Tl2Pb2O3 in #166; vdW-DF3-opt2; calculated band gap of a free layer: 0.16 eV
RbAlCl4 in #62; r2SCAN+rVV10; density: 2.42 g/cm³; energy above competing phases: -101 meV/atom; cohesive energy: 3.73 eV/atom